Computed values

r2SCAN on HSE06 geometries run on C [Fd-3m], Mg on C's site next to O on C's site, charge +2, spin 1, about C3v symmetry (remark: such values missed their lab check; not corrected for spin contamination) finished: DSS = 2128 MHz, magnitude of the zero-field splitting parameter E (spin-spin contribution only) = 0.00 MHz